Calculated properties

Compound	Symmetry	Functional	Remark	Magnetic moment [Bohr magnetons per atom]
LiFe2AsO6	R3	r²SCAN+U	-	0.00
Sr3CoO3I2	P-6m2	r²SCAN+U	the magnetic order is undecided	0.33
ZrTiAs	I4/mmm	PBE	-	0.00
ordered BeI1.5Br0.5	C2	r²SCAN+rVV10	-	0.00
ZnMn3O6	R3	r2SCAN	the magnetic order is undecided	0.10
CrOsO4	P2/c	r²SCAN+U	-	0.00
ordered OsGe0.25Si0.75	R3	r²SCAN+rVV10	-	0.00
CsNpO4	P4/mmm	r2SCAN	-	0.00
TlCu2Te2	I4/mmm	r²SCAN+rVV10	-	0.00
GeTe2Zr2	R-3m	PBE	-	0.00
C3F8Gd6Na2	P-3m1	PBE	-	0.00
CuPdF4	C2/m	r2SCAN	-	0.17